Task: estimate the DD-PBE0 on HSE06 geometries result for a vacancy of Al next to a vacancy of N in wurtzite AlN in P63mc (charge +1, spin 1/2, about C1 symmetry, nucleus: N with 3 Al at 1.79 to 1.82 Å, 3.4 Å from the atom with the most spin) (remark: the sign means little, as η is near 1).
Answer: ¹⁴N nuclear quadrupole coupling constant -0.28 MHz

Task: estimate the r²SCAN on HSE06 geometries result for platinum incorporated on the silicon sublattice (PtSi) in β-Si<sub>3</sub>N<sub>4</sub> in P6<sub>3</sub>/m (charge -3, spin 1/2, about C1 symmetry, nucleus: N with 3 Si at 1.72 to 1.77 Å, 4.77 Å from the atom with the most spin).
Answer: ¹⁴N nuclear quadrupole coupling constant -2.29 MHz and N↑ − N↓ in the atom's Voronoi cell 0.015 electrons

Q: What does r²SCAN on HSE06 geometries give for Cu on Ga's site in wurtzite GaN in P63mc (charge +1, spin 3/2, about C3v symmetry, nucleus: N with 1 Cu at 1.96 Å and 3 Ga at 1.97 to 1.98 Å, 1.96 Å from the atom with the most spin, mean of 3 alike)?
A: The ¹⁴N nuclear quadrupole coupling constant is 1.16 MHz and the N↑ − N↓ in the atom's Voronoi cell is 0.369 electrons.

Task: estimate the PBEsol on HSE06 geometries result for the vacancy–hydrogen complex (Vac<sub>B</sub>–H<sub>i</sub>) in h-BN (at the measured lattice, charge 0, spin 1, about C2v symmetry, nucleus: N with 3 B at 1.44 to 1.45 Å, 2.36 Å from the atom with the most spin, mean of 2 alike, the higher in isotropic coupling's size of 2 such) (remark: the sign means little, as η is near 1).
Answer: ¹⁴N nuclear quadrupole coupling constant 0.37 MHz

Q: What does r²SCAN on HSE06 geometries give for the carbon–hydrogen complex (C<sub>N</sub>–H<sub>i</sub>) in sinoite (Si<sub>2</sub>N<sub>2</sub>O) (charge -1, spin 1/2, about C1 symmetry, nucleus: N with 3 Si at 1.68 to 1.74 Å, 2.27 Å from the atom with the most spin) (remark: this charge is never the stable one)?
A: The ¹⁴N nuclear quadrupole coupling constant is -1.77 MHz and the N↑ − N↓ in the atom's Voronoi cell is 0.031 electrons.